Simulation summary

MS-B86bl gives Al<sub>2</sub>Y [P6/mmm, no. 191] (biaxially strained by +1% in the (0001) plane) a density of states within about 0.2 eV of the Fermi energy of 0.411 states/eV per atom, an avg. Fermi velocity v<sub>F</sub> of 5.841 10⁵ m/s and a half-trace of the in-plane stress tensor (compression negative) of 1.322 GPa.
vdW-DF3-opt1 predicts that MoHf<sub>4</sub> [I4/m, no. 87] has a density of states within about 0.2 eV of the Fermi energy of 1.200 states/eV per atom.
HSE06 gives ZnIrTiMg [F-43m, no. 216] a density of states within about 0.2 eV of the Fermi energy of 0.578 states/eV per atom and an avg. Fermi velocity v<sub>F</sub> of 4.275 10⁵ m/s.
PBEsol gives CuSiAsSe [R3m, no. 160] a density of states within about 0.2 eV of the Fermi energy of 0.117 states/eV per atom, a Hill shear modulus of 31.94 GPa, an E<sub>Hill</sub> of 84.41 GPa, an elastic tensor component C<sub>11</sub> of 119.3 GPa, an elastic tensor component C<sub>12</sub> of 65.42 GPa and an elastic tensor component C<sub>13</sub> of 47.68 GPa.
LDA predicts that Nb<sub>4</sub>N<sub>2</sub>SnS [P-6m2, no. 187] has a density of states within about 0.2 eV of the Fermi energy of 0.732 states/eV per atom.
HSE06 predicts that BiScS<sub>2</sub> [C2/c, no. 15] has a density of states within about 0.2 eV of the Fermi energy of 0.119 states/eV per atom.
PBEsol gives TaNb3Mo4 [Pmmm] (+1.6% uniaxial strain along [010], other dimensions held) a density of states within about 0.2 eV of the Fermi energy of 0.612 states/eV per atom, an E<sub>strained</sub> − E<sub>unstrained</sub> of 4.770 meV atom⁻¹ and a stress along the uniaxial loading direction (positive for tension) of 5.396 GPa.
vdW-DF2 predicts that Pd<sub>2</sub>PtHf [P4/mmm, no. 123] has a density of states within about 0.2 eV of the Fermi energy of 0.435 states/eV per atom, an avg. Fermi velocity v<sub>F</sub> of 2.286 10⁵ m/s, a Hill shear modulus of 61.83 GPa, an E<sub>Hill</sub> of 163.5 GPa, an elastic tensor component C<sub>11</sub> of 216.7 GPa and an elastic tensor component C<sub>12</sub> of 146.3 GPa.
optPBE-vdW predicts that RhLaGe [P-6m2, no. 187] (lattice fixed to that of LaNiGe) has a density of states within about 0.2 eV of the Fermi energy of 0.930 states/eV per atom and an avg. Fermi velocity v<sub>F</sub> of 3.432 10⁵ m/s.
HSEsol gives TaCo [Pm-3m] (remark: not the ground state) a density of states within about 0.2 eV of the Fermi energy of 0.199 states/eV per atom, a degree of spin polarisation around E<sub>F</sub> of 29.11 % and a maximum atom-resolved spin moment of 1.860 μB.
WC gives CuHg<sub>7</sub> [Fmmm, no. 69] (remark: doubtful: it relaxed to a cell whose proportions differ from the given one's by over 8%) a density of states within about 0.2 eV of the Fermi energy of 0.262 states/eV per atom.
r2SCAN predicts that CdAgSr<sub>2</sub> [Amm2, no. 38] has a density of states within about 0.2 eV of the Fermi energy of 0.683 states/eV per atom and an avg. Fermi velocity v<sub>F</sub> of 4.510 10⁵ m/s.